First-principles data

CrB-type calcium monosilicide(001) slab [Cmcm, orthorhombic], 11.7 Å slab / PW91 / work function: 3.37 eV
BiSbSTe2, arsenic replacing tellurium (next to 3 Sb) in a sheet, As doping level: 7.14% / DFT-PBEsol (remark: doubtful: the k-mesh, or the interpolation on it, may be too coarse) / work function: 5.16 eV